First-principles data

tetragonal ScPdAu [I4mm]
functional: DFT (r2SCAN)
wavelength (dip in reflectance): 640 nm
reflectance (dip in reflectance): 26 %

tetragonal BaSr4Zn [P4/mmm]
functional: DFT (r2SCAN)
wavelength (dip in reflectance): 730 nm
reflectance (dip in reflectance): 59 %

trigonal Cr3NiSb4 [P-3m1]
functional: DFT (r2SCAN)
wavelength (dip in reflectance): 450 nm
reflectance (dip in reflectance): 45 %

tetragonal BaNdMn2O5 [P4/mmm]
functional: r2SCAN+U
wavelength (dip in reflectance): 730 nm
reflectance (dip in reflectance): 6 %

hexagonal HfZrAl [P63/mmc]
functional: DFT (r2SCAN)
wavelength (dip in reflectance): 650 nm
reflectance (dip in reflectance): 48 %

tetragonal Y2HfRh5Ga2 [P4/mbm]
functional: DFT (r2SCAN)
wavelength (dip in reflectance): 420 nm
reflectance (dip in reflectance): 37 %

trigonal Ca3Ni2Rh2As4 [P-3m1]
functional: DFT (r2SCAN)
wavelength (dip in reflectance): 670 nm
reflectance (dip in reflectance): 40 %

monoclinic Ta5NbC6 [C2/m]
functional: DFT (r2SCAN)
wavelength (dip in reflectance): 410 nm
reflectance (dip in reflectance): 28 %

tetragonal Zr2NbGe [P4/mmm]
functional: DFT (r2SCAN)
wavelength (dip in reflectance): 600 nm
reflectance (dip in reflectance): 53 %

rhombohedral NaTl2Rh3O8 [R3m]
functional: DFT (r2SCAN)
wavelength (dip in reflectance): 720 nm
reflectance (dip in reflectance): 12 %

orthorhombic HfSbTe [Immm]
functional: r2SCAN+rVV10
wavelength (dip in reflectance): 460 nm
reflectance (dip in reflectance): 41 %

tetragonal Zr6MoZn [I4/mmm]
functional: DFT (r2SCAN)
wavelength (dip in reflectance): 460 nm
reflectance (dip in reflectance): 53 %

NaYNiH6 [F-43m]
functional: DFT (r2SCAN)
wavelength (dip in reflectance): 590 nm
reflectance (dip in reflectance): 17 %

Sc6CuSb2 [P-62m]
functional: DFT (r2SCAN)
wavelength (dip in reflectance): 490 nm
reflectance (dip in reflectance): 35 %

Ni3Zn2 [R-3m]
functional: DFT (r2SCAN)
wavelength (dip in reflectance): 400 nm
reflectance (dip in reflectance): 38 %

Nb2ZnC [P63/mmc]
functional: DFT (r2SCAN)
wavelength (dip in reflectance): 440 nm
reflectance (dip in reflectance): 44 %

Sc6Ru5Al [Immm]
functional: DFT (r2SCAN)
wavelength (dip in reflectance): 450 nm
reflectance (dip in reflectance): 41 %

La4Rh7P6 [Im-3m]
functional: DFT (r2SCAN)
wavelength (dip in reflectance): 450 nm
reflectance (dip in reflectance): 35 %

Sr2ZnGa3 [Fmmm]
functional: DFT (r2SCAN)
wavelength (dip in reflectance): 470 nm
reflectance (dip in reflectance): 22 %

tetragonal Sr2MgPt3Ge4 [P-4m2]
functional: DFT (r2SCAN)
wavelength (dip in reflectance): 400 nm
reflectance (dip in reflectance): 27 %

rhombohedral ordered AgIn0.5Ga0.5 [R-3m]
functional: DFT (r2SCAN)
wavelength (dip in reflectance): 740 nm
reflectance (dip in reflectance): 77 %

tetragonal SrRhGa [P4/nmm]
functional: DFT (r2SCAN)
wavelength (dip in reflectance): 500 nm
reflectance (dip in reflectance): 41 %

tetragonal Sr2Cu3AgSb4 [P-4m2]
functional: DFT (r2SCAN)
wavelength (dip in reflectance): 660 nm
reflectance (dip in reflectance): 31 %

monoclinic LaNb2O6 [C2/m]
functional: DFT (r2SCAN)
wavelength (dip in reflectance): 450 nm
reflectance (dip in reflectance): 9 %